{"compound": "bare ruthenium(0001)", "system": "reaction Ru(dmbd)(CO)3 → C9H9O3Ru* + H* (by C-H scission; Ru(dmbd)(CO)3 = tricarbonyl(2,3-dimethylbutadiene)ruthenium) at a full inhibitor layer of aniline (bound by aniline → C6H6N* + ½ H2; 1.9 per nm²), 1.57 nm² cell", "method": "rev-vdW-DF2//r2SCAN+rVV10", "remark": "not checked against measurements; an unconfirmed saddle; other bonds change too", "transition-state energy (relative to the separated reactants) [eV]": -1.90, "shift of the transition-state energy by the inhibitor (inhibited less uninhibited surface, each at its best site) [eV]": 1.28}
{"compound": "bare W(110)", "system": "reaction Ru(EtCp)2 → Ru(EtCp)* + EtCp* (Ru(EtCp)2 = bis(ethylcyclopentadienyl)ruthenium) at a full inhibitor layer of pyridine (bound by pyridine → C5H4N* + ½ H2; 4.7 per nm²), 1.48 nm² cell", "method": "r2SCAN+rVV10", "remark": "not checked against measurements; from a constrained structure, not a true saddle; the inhibitors move aside, over an unknown barrier", "transition-state energy (relative to the separated reactants) [eV]": 7.83, "activation barrier (from the adsorbed state) [eV]": 8.59, "shift of the transition-state energy by the inhibitor (inhibited less uninhibited surface, each at its best site) [eV]": 11.24}
{"compound": "amorphous SiO2 surface bearing 4.1 OH groups per nm²", "system": "reaction Ru(chd)(CO)3 → Ru(chd)(CO)2* + CO (Ru(chd)(CO)3 = tricarbonyl(1,3-cyclohexadiene)ruthenium) at a full inhibitor layer of trimethoxy(propyl)silane (bound by Si(nPr)(OMe)3 + H* → SiC5H13O2* + CH4O; 2.8 per nm²), less one molecule per cell,, 1.45 nm² cell", "method": "r2SCAN+rVV10", "remark": "not checked against measurements; an unconfirmed saddle; one patch of a glass that a learned potential made; the slab has a lower form", "transition-state energy (relative to the separated reactants) [eV]": 0.83, "activation barrier (from the adsorbed state) [eV]": 1.55, "shift of the transition-state energy by the inhibitor (inhibited less uninhibited surface, each at its best site) [eV]": -0.04}
{"compound": "bare Cu(111)", "system": "reaction HfCl4 → HfCl3* + Cl* at a full inhibitor layer of butanethiol (bound by BuSH → C4H9S* + ½ H2; 6.1 per nm²), 1.48 nm² cell", "method": "r2SCAN+rVV10", "remark": "not checked against measurements; a higher saddle may lie on the way; an inhibitor lifts off the surface, over an unknown barrier; includes a rearrangement of the surface; the inhibitors move aside, over an unknown barrier", "transition-state energy (relative to the separated reactants) [eV]": 1.85, "activation barrier (from the adsorbed state) [eV]": 2.15, "shift of the transition-state energy by the inhibitor (inhibited less uninhibited surface, each at its best site) [eV]": 2.96}
{"compound": "glassy MgSiO3", "system": "reaction Si-O + NH3 → Si-NH2 + H-O of one molecule with one Si-O bond, at one 1.62 Å bond picked as typical, with the attacked Si bonded to 4 O, and the leaving O to 1 Si and 3 Mg at angles of 80°, 128° and 139° to the bond", "method": "r2SCAN on r2SCAN+rVV10 geometries", "remark": "barely checked against measurements; a learned potential made the glass; other bonds change too; probably about 0.2 eV too low, to judge by coupled cluster on molecules; the search is unsure in glasses with a metal; the highest of 3 saddles; counted from a lower form of the glass", "transition-state energy (relative to the free gas and the empty glass) [eV]": 2.84}
{"compound": "amorphous Si3N4 film surface with NH2 and NH site densities of 4.3 and 4.3 nm⁻², respectively", "system": "reaction [C2H3O2]* + Mo(MeCp)(CO)2(NO) → [C2H3O2]Mo(MeCp)(CO)(NO)* + CO (Mo(MeCp)(CO)2(NO) = dicarbonyl(methylcyclopentadienyl)(nitrosyl)molybdenum) at a full inhibitor layer of acetic acid (bound by AcOH + NH2* → C2H3O2* + NH3; 4.3 per nm²), 1.16 nm² cell", "method": "ωB97M-V//r2SCAN+rVV10", "remark": "not checked against measurements; an unconfirmed saddle; its edge-sharing tetrahedra may be unusually reactive; one patch of a glass that a learned potential made; the slab has a lower form", "transition-state energy (relative to the separated reactants) [eV]": 1.01, "activation barrier (from the adsorbed state) [eV]": 2.02}
{"compound": "amorphous In2O3", "system": "reaction In-O + H2O → In-OH + H-O of one molecule with one In-O bond, lowest found in a search over such bonds", "method": "r2SCAN+rVV10", "remark": "barely checked against measurements; a learned potential made the glass; probably about 0.2 eV too low, to judge by coupled cluster on molecules; the search is unsure in glasses with a metal; the molecule may have easier ways to react; the attacked bond doesn't fully break", "transition-state energy (relative to the free gas and the empty glass) [eV]": 0.05}
{"compound": "bare cobalt(0001)", "system": "reaction Hf(NMe2)4 → Hf(NMe2)3* + NMe2* (Hf(NMe2)4 = tetrakis(dimethylamido)hafnium) at a full inhibitor layer of (dimethylamino)trimethylsilane (bound by SiMe3(NMe2) → SiC5H14N* + ½ H2; 2.0 per nm²), less one molecule per cell,, 1.47 nm² cell", "method": "rev-vdW-DF2//r2SCAN+rVV10", "remark": "not checked against measurements; an unconfirmed saddle; the inhibitors move aside, over an unknown barrier", "transition-state energy (relative to the separated reactants) [eV]": -1.17}
{"compound": "amorphous Al2O3 with 7.2 OH per nm²", "system": "reaction MoCl5 → MoCl4* + Cl* at a full inhibitor layer of 1-octanethiol (bound by OctSH + OH* → C8H17S* + H2O; 4.5 per nm²), less one molecule per cell,, 1.11 nm² cell", "method": "rev-vdW-DF2//r2SCAN+rVV10", "remark": "not checked against measurements; from a constrained structure, not a true saddle; one patch of a glass that a learned potential made; the slab has a lower form", "transition-state energy (relative to the separated reactants) [eV]": 0.26, "activation barrier (from the adsorbed state) [eV]": 1.38, "shift of the transition-state energy by the inhibitor (inhibited less uninhibited surface, each at its best site) [eV]": 1.67}
{"compound": "amorphous HfO2 surface bearing 6.7 OH groups per nm²", "system": "reaction O-[C3H9Si]* + Hf(OtBu)4 → O-Hf(OtBu)3* + [C3H9Si]OtBu (Hf(OtBu)4 = tetrakis(tert-butoxo)hafnium) at a full inhibitor layer of (dimethylamino)trimethylsilane (bound by SiMe3(NMe2) + H* → SiC3H9* + C2H7N; 2.5 per nm²), less one molecule per cell,, 1.19 nm² cell", "method": "ωB97M-V//r2SCAN+rVV10", "remark": "not checked against measurements; an unconfirmed saddle; one patch of a glass that a learned potential made", "transition-state energy (relative to the separated reactants) [eV]": 0.36}
{"compound": "amorphous MoO3 with 4.1 OH per nm² (a model of molybdenum's native oxide)", "system": "reaction O-H* + MoCl5 → O-MoCl4* + HCl at a full inhibitor layer of aniline (bound by aniline + OH* → C6H6N* + H2O; 2.7 per nm²), less one molecule per cell,, 1.46 nm² cell", "method": "r2SCAN+rVV10", "remark": "not checked against measurements; from a constrained structure, not a true saddle; one patch of a glass that a learned potential made; the constraint may raise the top", "transition-state energy (relative to the separated reactants) [eV]": -0.81, "activation barrier (from the adsorbed state) [eV]": 1.06, "shift of the transition-state energy by the inhibitor (inhibited less uninhibited surface, each at its best site) [eV]": -0.51}
{"compound": "Si(100)-(2×1), with one H on each dimer atom", "system": "reaction Mo(PhEt)2 → Mo(PhEt)* + PhEt (with further changes of bonds; Mo(PhEt)2 = bis(ethylbenzene)molybdenum), 1.18 nm² cell", "method": "rev-vdW-DF2//r2SCAN+rVV10", "remark": "r2SCAN+rVV10 missed its lab check on barriers; a lower path may exist; a structure isn't fully relaxed; from a constrained structure, not a true saddle", "transition-state energy (relative to the separated reactants) [eV]": 1.40}
{"compound": "bare molybdenum(110)", "system": "reaction MoOF4 → MoF4* + O* at a full inhibitor layer of butanethiol (bound by BuSH → C4H9S* + ½ H2; 5.9 per nm²), less one molecule per cell,, 1.54 nm² cell", "method": "optB88-vdW//r2SCAN+rVV10", "remark": "not checked against measurements; the inhibitors move aside, over an unknown barrier; the top may be a constrained point on the way into the layer", "transition-state energy (relative to the separated reactants) [eV]": -1.22, "shift of the transition-state energy by the inhibitor (inhibited less uninhibited surface, each at its best site) [eV]": 2.35}